Calculated properties

Compound & Case & Theory & Remark & Result \\
\hline
short-circuited MoN(0001)/Al$_{0.86}$Sc$_{0.14}$N(0001)/MoN(0001) capacitor with a wurtzite film and Mo-terminated electrodes & N = 8 cation planes, zigzag-chain ordering of the minority cation, MoN (NiAs type) strained to the film, sharp interfaces, monodomain, planes counted along P & r2SCAN+rVV10 & not checked against measurements & out-of-plane polar cation-anion offset in cation plane 7 0.57 Å; out-of-plane polar cation-anion offset in cation plane 8 0.61 Å \\
a shorted capacitor of tetragonal (P4mm) BaTiO3 (001) between Pt(001) electrodes & 17 cation planes thick, ending in BaO, fcc Pt strained to fit the film, abrupt single-domain model, with La in place of all the outermost cations at its top interface, polarized away from the top interface, planes counted from the interface that the polarization points away from & r2SCAN+rVV10 & not checked against measurements & out-of-plane polar cation-anion offset in cation plane 7 0.14 Å; out-of-plane polar cation-anion offset in cation plane 8 0.15 Å; out-of-plane polar cation-anion offset in cation plane 9 0.13 Å; out-of-plane polar cation-anion offset in cation plane 10 0.15 Å; out-of-plane polar cation-anion offset in cation plane 11 0.14 Å; out-of-plane polar cation-anion offset in cation plane 12 0.15 Å \\
a shorted capacitor of wurtzite AlN (0001) between Ti-ended TiN(111) electrodes & 8 cation planes thick, rock-salt TiN strained to fit the film, abrupt single-domain model, with 1/3 N added for each outermost cation at its top interface, polarized away from the top interface, planes counted from the interface that the polarization points away from & r2SCAN+rVV10 & not checked against measurements & out-of-plane polar cation-anion offset in cation plane 7 0.58 Å; out-of-plane polar cation-anion offset in cation plane 8 0.62 Å \\
Cr(001)/P4mm-PbZr$_{0.5}$Ti$_{0.5}$O$_{3}$(001)/Cr(001) junction in short circuit & 17 cation planes thick, ending in PbO, ordered alloy, bcc Cr strained to fit the film, abrupt single-domain model, planes counted from the interface that the polarization points away from & r2SCAN+rVV10 & not checked against measurements & out-of-plane polar cation-anion offset in cation plane 7 0.50 Å; out-of-plane polar cation-anion offset in cation plane 8 0.37 Å; out-of-plane polar cation-anion offset in cation plane 9 0.50 Å; out-of-plane polar cation-anion offset in cation plane 10 0.37 Å; out-of-plane polar cation-anion offset in cation plane 11 0.50 Å; out-of-plane polar cation-anion offset in cation plane 12 0.37 Å \\
metal–ferroelectric–metal stack (P4mm PbZr$_{0.5}$Ti$_{0.5}$O$_{3}$ (001) film, CoAl (001) electrodes with Co termination, short-circuited) & 16 cation planes thick, ending in (Zr,Ti)O2 below and PbO above, ordered alloy, CsCl-type CoAl strained to fit the film, abrupt single-domain model, polarized away from the top interface, planes counted from the interface that the polarization points away from & r2SCAN+rVV10 & not checked against measurements & out-of-plane polar cation-anion offset in cation plane 7 0.41 Å; out-of-plane polar cation-anion offset in cation plane 8 0.31 Å; out-of-plane polar cation-anion offset in cation plane 9 0.41 Å; out-of-plane polar cation-anion offset in cation plane 10 0.31 Å; out-of-plane polar cation-anion offset in cation plane 11 0.41 Å; out-of-plane polar cation-anion offset in cation plane 12 0.31 Å \\
ferroelectric orthorhombic (Pca2_1) Hf$_{0.5}$Zr$_{0.5}$O$_{2}$(111) sandwiched between short-circuited Pt(111) electrodes & 8 cation layers, ordered alloy, fcc Pt strained to match the film, abrupt interfaces, single domain, polarization referenced to cubic fluorite, layers numbered along the polarization direction & r2SCAN+rVV10 & not checked against measurements; an electrode reconstructed & out-of-plane polar cation-anion offset in cation plane 7 0.17 Å; out-of-plane polar cation-anion offset in cation plane 8 0.23 Å \\
wurtzite Al$_{0.67}$Sc$_{0.33}$N(0001) thin-film capacitor with its top and bottom Mo(110) electrodes shorted together & 8 cation planes thick, ordered alloy with zigzag chains of the rarer cation, at -1% biaxial strain, bcc Mo strained to fit the film, abrupt single-domain model, planes counted from the interface that the polarization points away from & r2SCAN+rVV10 & not checked against measurements; the electrode is strained by up to 5.3% & out-of-plane polar cation-anion offset in cation plane 7 0.51 Å; out-of-plane polar cation-anion offset in cation plane 8 0.53 Å \\
Ag(001)/P4mm-PbTiO$_{3}$(001)/Ag(001) junction in short circuit & 16 cation planes thick, ending in TiO$_{2}$ below and PbO above, fcc Ag strained to fit the film, abrupt single-domain model, polarized toward the top interface, planes counted from the interface that the polarization points away from & r2SCAN+rVV10 & not checked against measurements; the electrode is strained by up to 5.0% & out-of-plane polar cation-anion offset in cation plane 7 0.28 Å; out-of-plane polar cation-anion offset in cation plane 8 0.36 Å; out-of-plane polar cation-anion offset in cation plane 9 0.28 Å; out-of-plane polar cation-anion offset in cation plane 10 0.36 Å; out-of-plane polar cation-anion offset in cation plane 11 0.28 Å; out-of-plane polar cation-anion offset in cation plane 12 0.37 Å \\